clean Ru(0001) surface after addition of 4.0 H/nm², recoil ejection of H from the surface, kick along the outward normal to the H atom, which has 3 H-Ru bonds to the surface and is outermost, 0.76 nm² cell at 0 K
functional: r2SCAN
mean length of its H-Ru bonds to the surface (before the kick): 1.90 Å
Bader charge of the kicked H (before the kick): -0.26 e
mean Bader charge of the Ru bonded to it (before the kick): 0.02 e